Crystal  Space group  Case  lab value  Method  Result
Zn2MnSrBaAs2O2  I4mm, tetragonal  -0.5% biaxial strain in the (001) plane  -  PBEsol+DMFT  calculated energy band gap 0.7 eV
B2 cobalt monoaluminide  -  -  bulk modulus 162 GPa (CsCl type)  LDA  bulk elastic modulus 208 GPa